Simulation summary

Compound & Symmetry & Case & Functional & Result \\
\hline
intermetallic Ta₄Cu₃ & P6/mmm & - & DFT (r2SCAN) & bulk modulus B 200 GPa \\
indium gallium antimonide (InGa₅Sb₆) & R3 & neutral Ga-site vacancy (site 2 of 3), 24-atom supercell, elemental reference states & PET-OMat-S (machine-learned potential) & E_f 1.94 eV \\